With transition-state theory on r²SCAN+rVV10, we obtain for the reaction [C6H5N]H* + ZnEt2 → [C6H5N]ZnEt* + C2H6 (ZnEt2 = diethylzinc) at a full inhibitor layer of aniline (bound by aniline → C6H6N* + ½ H2; 2.6 per nm²) on clean Mo(110) surface (10 Pa gas pressure, 1.54 nm² cell) (remark: not checked against measurements; with estimated vibrations) an Ea(from adsorbed state, 250 °C) in the Arrhenius rate law of 1.24 eV, a log10 A (s⁻¹), reaction from the adsorbed state, 250 °C of 13.2, a log10 of the forward rate constant from the adsorbed state (s⁻¹) at 250 °C of 1.2, a log10 of the rate constant of the reverse reaction in s⁻¹ at 250 °C of -6.2, an Ea for desorption of the gaseous product (Arrhenius, 250 °C) of 0.33 eV and a log10 of the attempt frequency for desorption of the volatile product in s⁻¹ at 250 °C of 13.5.

With transition-state theory on rev-vdW-DF2//r²SCAN+rVV10, we obtain for the reaction [C4H10O3P]* + MoCl5 → Cl* + [C4H10O3P]MoCl4* at a full inhibitor layer of butylphosphonic acid (bound by BuPO3H2 → PC4H10O3* + ½ H2; 5.4 per nm²), less one molecule per cell, on clean W(110) surface (10 Pa gas pressure, 1.48 nm² cell) (remark: not checked against measurements; from a constrained structure, not a true saddle; the adsorbed precursor is ionized, so this holds only at about one per cell; the reference layer relaxed to a lower form; the top may be a constrained point on the way into the layer; with estimated vibrations) an Ea(from adsorbed state, 400 °C) in the Arrhenius rate law of 0.54 eV, a log10 of the forward rate constant from the adsorbed state (s⁻¹) at 400 °C of 7.3 and a log10 of the forward rate per site in s⁻¹ at 400 °C, ignoring the reverse reaction of 4.1.

Calculations on the reaction O-H* + HfCp2Cl2 → O-Hf(C5H5)2Cl* + HCl (HfCp2Cl2 = dichlorobis(cyclopentadienyl)hafnium) at a full inhibitor layer of (dimethylamino)trimethylsilane (bound by SiMe3(NMe2) + H* → SiC3H9* + C2H7N; 2.8 per nm²), less one molecule per cell, on amorphous SiO2 with 4.1 OH per nm² (1.45 nm² cell, gas at 10 Pa) with transition-state theory on HSE06-D3(BJ)//r²SCAN+rVV10 (remark: not checked against measurements; one patch of a glass that a learned potential made; the slab has a lower form; with estimated vibrations) yield an Ea(from adsorbed state, 250 °C) in the Arrhenius rate law of 1.50 eV, a log10 of the forward rate constant from the adsorbed state (s⁻¹) at 250 °C of -2.7, a log10 of the rate constant of the reverse reaction in s⁻¹ at 250 °C of 12.1, an Ea for desorption of the gaseous product (Arrhenius, 250 °C) of 0.28 eV, a log10 k in s⁻¹ for the product desorption step at 250 °C of 12.9 and a decadic logarithm of the reaction probability per incident molecule at 250 °C of -12.4.

Calculations on the reaction [C2H5O]* + Hf(MeCp)2Me(OMe) → Me* + [C2H5O]Hf(MeCp)2(OMe) (Hf(MeCp)2Me(OMe) = methoxo(methyl)bis(methylcyclopentadienyl)hafnium) at a full inhibitor layer of ethanol (bound by EtOH → C2H5O* + ½ H2; 4.7 per nm²), less one molecule per cell, on bare Cu(111) (1.48 nm² cell, gas at 10 Pa) with transition-state theory on optB88-vdW//r²SCAN+rVV10 (remark: not checked against measurements; a higher saddle may lie on the way; an unconfirmed saddle; with estimated vibrations) yield an Ea(from adsorbed state, 250 °C) in the Arrhenius rate law of 1.08 eV, a log10 of the forward rate constant from the adsorbed state (s⁻¹) at 250 °C of 1.1, a log10 of the rate constant of the reverse reaction in s⁻¹ at 250 °C of -2.4 and a decadic logarithm of the reaction probability per incident molecule at 250 °C of -7.4.

With transition-state theory on r²SCAN+rVV10, we obtain for the reaction N-H* + Ru(tmm)(CO)3 → N-Ru(CO)3(tmm·H)* (Ru(tmm)(CO)3 = tricarbonyl(trimethylenemethane)ruthenium) at a full inhibitor layer of butanal (bound by butanal → C4H8O*; 0.9 per nm²) on amorphous Si3N4 with 4.3 NH2 and 4.3 NH per nm² (1.16 nm² cell, gas at 10 Pa) (remark: not checked against measurements; from a constrained structure, not a true saddle; its edge-sharing tetrahedra may be unusually reactive; one patch of a glass that a learned potential made; the slab has a lower form; the true top may be higher; with estimated vibrations) an Ea(from adsorbed state, 250 °C) in the Arrhenius rate law of 0.95 eV, a log10 A (s⁻¹), reaction from the adsorbed state, 250 °C of 13.2, a log10 of the forward rate constant from the adsorbed state (s⁻¹) at 250 °C of 4.0, a log10 of the rate constant of the reverse reaction in s⁻¹ at 250 °C of 7.4 and a log10 of the forward rate per site in s⁻¹ at 250 °C, ignoring the reverse reaction of -3.2.

Calculations on the reaction SiH2(NEt2)2 → SiH(NEt2)2* + H* (SiH2(NEt2)2 = bis(diethylamino)silane) at a full inhibitor layer of aniline (bound by aniline → C6H6N* + ½ H2; 1.9 per nm²) on clean Ru(0001) surface (10 Pa gas pressure, 1.57 nm² cell) with transition-state theory on optB88-vdW//r²SCAN+rVV10 (remark: not checked against measurements; with estimated vibrations) yield an Ea(from adsorbed state, 250 °C) in the Arrhenius rate law of 0.05 eV, a log10 of the forward rate constant from the adsorbed state (s⁻¹) at 250 °C of 12.6, a log10 of the rate constant of the reverse reaction in s⁻¹ at 250 °C of 12.1 and a decadic logarithm of the reaction probability per incident molecule at 250 °C of 0.0.

With transition-state theory on ωB97M-V//r²SCAN+rVV10, we obtain for the reaction aniline → NHPh* + H* (by N-H scission) on bare a-HfO2 (10 Pa gas pressure, 1.19 nm² cell) (remark: r2SCAN+rVV10 missed its lab check on sticking probabilities; one patch of a glass that a learned potential made) an Ea(from adsorbed state, 250 °C) in the Arrhenius rate law of 0.56 eV, a log10 of the forward rate constant from the adsorbed state (s⁻¹) at 250 °C of 7.6, a log10 of the rate constant of the reverse reaction in s⁻¹ at 250 °C of 8.1 and a log10 of the forward rate per site in s⁻¹ at 250 °C, ignoring the reverse reaction of 4.4.

Calculations on the reaction BuPO3H2 → O2P(OH)Bu* + H* (by O-H scission; BuPO3H2 = butylphosphonic acid) on clean Co(0001) surface (10 Pa gas pressure, 1.47 nm² cell) with transition-state theory on optB88-vdW//r²SCAN+rVV10 (remark: r2SCAN+rVV10 missed its lab check on sticking probabilities) yield an Ea(from adsorbed state, 250 °C) in the Arrhenius rate law of 0.21 eV, a log10 of the forward rate constant from the adsorbed state (s⁻¹) at 250 °C of 11.2, a log10 of the rate constant of the reverse reaction in s⁻¹ at 250 °C of 3.6 and a decadic logarithm of the reaction probability per incident molecule at 250 °C of 0.0.

Calculations on the reaction [C4H9S]* + MoO2Cl2 → Cl* + [C4H9S]MoO2Cl at a full inhibitor layer of butanethiol (bound by BuSH + OH* → C4H9S* + H2O; 5.2 per nm²) on amorphous InGaZnO4 surface bearing 6.9 OH groups per nm² (10 Pa gas pressure, 1.16 nm² cell) with transition-state theory on HSE06-D3(BJ)//r²SCAN+rVV10 (remark: not checked against measurements; from a constrained structure, not a true saddle; one patch of a glass that a learned potential made; the slab has a lower form; the top may be a constrained point on the way into the layer; with estimated vibrations) yield an Ea(from adsorbed state, 400 °C) in the Arrhenius rate law of 0.34 eV, a log10 of the forward rate constant from the adsorbed state (s⁻¹) at 400 °C of 9.7, a log10 of the rate constant of the reverse reaction in s⁻¹ at 400 °C of 7.9 and a decadic logarithm of the reaction probability per incident molecule at 400 °C of -4.1.

Calculations on the reaction OH* + EtOH → OEt* + H2O (EtOH = ethanol) on amorphous Al2O3 with 7.2 OH per nm² (1.11 nm² cell, gas at 10 Pa) with transition-state theory on rev-vdW-DF2//r²SCAN+rVV10 (remark: this method missed its lab check on sticking probabilities; one patch of a glass that a learned potential made; the slab has a lower form) yield an Ea(from adsorbed state, 250 °C) in the Arrhenius rate law of 0.80 eV, a log10 of the forward rate constant from the adsorbed state (s⁻¹) at 250 °C of 5.0, a log10 of the rate constant of the reverse reaction in s⁻¹ at 250 °C of 10.3 and a decadic logarithm of the reaction probability per incident molecule at 250 °C of -3.5.

With transition-state theory on optB88-vdW//r²SCAN+rVV10, we obtain for the reaction [C5H14NSi]* + HfCl4 → Cl* + [C5H14NSi]HfCl3* at a full inhibitor layer of (dimethylamino)trimethylsilane (bound by SiMe3(NMe2) → SiC5H14N* + ½ H2; 1.8 per nm²) on bare Pt(111) (1.67 nm² cell, gas at 10 Pa) (remark: not checked against measurements; from a constrained structure, not a true saddle; the top may be a constrained point on the way into the layer; with estimated vibrations) an Ea(from adsorbed state, 250 °C) in the Arrhenius rate law of 0.38 eV, a log10 of the forward rate constant from the adsorbed state (s⁻¹) at 250 °C of 8.4, a log10 of the rate constant of the reverse reaction in s⁻¹ at 250 °C of 6.8 and a log10 of the forward rate per site in s⁻¹ at 250 °C, ignoring the reverse reaction of 0.7.

With transition-state theory on optB88-vdW//r²SCAN+rVV10, we obtain for the reaction N-H* + Ru(cymene)(chd) → N-Ru(cymene)(chd·H)* (Ru(cymene)(chd) = (1,3-cyclohexadiene)(p-cymene)ruthenium) on AlN(0001) with a mixed 3:1 NH2:NH3 termination, one group on every top Al atom (10 Pa gas pressure, 1.00 nm² cell) (remark: r2SCAN+rVV10 missed its lab check on sticking probabilities; a higher saddle may lie on the way; a lower path may exist; crowded by its periodic images; the polar slab has an unscreened field) an Ea(from adsorbed state, 250 °C) in the Arrhenius rate law of 2.11 eV, a log10 of the forward rate constant from the adsorbed state (s⁻¹) at 250 °C of -8.4 and a log10 of the forward rate per site in s⁻¹ at 250 °C, ignoring the reverse reaction of -12.2.